DFT results

Substitutional manganese on the copper site in Cu$_3$Sn in #194 (16.7% Mn) was studied in HSE06, where its N(E) within ~0.4 eV of E$_F$ equals 0.207 states/eV per atom, its electron spin polarization in an energy window around E$_F$ equals -4.28 %, its net magnetic moment of the simulation cell (spin only) equals 4.399 μ_B and its largest atomic spin magnetic moment equals 4.328 μ_B.